Simulation summary

| compound | symmetry | case | method | remark | result |
|---|---|---|---|---|---|
| CrLiP₂O₇ | P2₁ | neutral V(O) (site 1 of 7), calculated in a cell of 44 atoms | r2SCAN+rVV10 | - | net spin magnetic moment per cell 12 μB; maximum local spin moment 2.618 μB |
| Mg₂SSe | I4̄2d | I(S), doped with 25% iodine | vdW-DF-C09 | doubtful | net spin magnetic moment per cell 0.048 μB; maximum local spin moment 0.011 μB |
| inverse spinel Fe₂NiO₄ | Imma | Au(Ni), 1/4 substitution | optB88-vdW | doubtful: the moment doesn't fit the electron count, so bands are partly filled on this k-mesh | net spin magnetic moment per cell 39.34 μB; maximum local spin moment 3.795 μB |
| Al₃In₅P₃As₅ | Pm | neutral V(As) (site 4 of 5), calculated in a cell of 32 atoms | DFT (PBEsol) | doubtful | net spin magnetic moment per cell 0.332 μB; maximum local spin moment 0.030 μB |
| barium aluminum tantalum oxide Ba₂AlTaO₆ | Fm3̄m | neutral Ta(Al), calculated in a cell of 40 atoms | r2SCAN+D3(BJ) | doubtful: the moment doesn't fit the electron count, so bands are partly filled on this k-mesh | net spin magnetic moment per cell 1.333 μB; maximum local spin moment 0.297 μB |
| Na3Sn2F6Cl | R-3c | Ca substituting for Na (site 2 of 2), 1 in 6 | DFT (PBEsol) | doubtful: the cells may be in different spin or electronic states, so their differences needn't come from the stated change | net spin magnetic moment per cell 0.500 μB; maximum local spin moment 0.059 μB |
| zinc-blende TiC | F4̄3m | neutral V(Ti), calculated in a cell of 54 atoms | DFT (r2SCAN) | doubtful | net spin magnetic moment per cell 2.001 μB |
| Ba3NiO4 | R-3c | As substituting for Ni, 1 in 4 | r2SCAN+rVV10 | - | net spin magnetic moment per cell 5 μB; maximum local spin moment 1.303 μB |